DFT results

With DFT (PBEsol), we obtain for ordered PdNiGe0.5Si0.5 [P4mm, no. 99] a bulk modulus of 196 GPa.
Calculations on Ba2 O6 Ru1 Sn1 [P4/mmm, no. 123] with DFT (PBEsol) yield a bulk modulus of 160 GPa.
Calculations on B5N4Sb [I-4] with GFN1-xTB (tight binding) yield a bulk modulus of 240 GPa.
Calculations on Cu1 Hf1 Nb1 Ru1 [Pmmm, no. 47] with DFT (PBEsol) yield a bulk modulus of 196 GPa.
Calculations on Ti3Cu [Pm-3n] with EAM (force field) yield a bulk modulus of 96 GPa.
Calculations on NaAlSe2 [R-3m] with PBEsol+D3 yield a bulk modulus of 54 GPa.
With DFT (PBEsol), we obtain for BaPdPt2O6 [Cmmm] a bulk modulus of 182 GPa.
Calculations on Al1 As4 B1 Ga2 [P3m1, no. 156] with GFN1-xTB (tight binding) yield a bulk modulus of 75 GPa.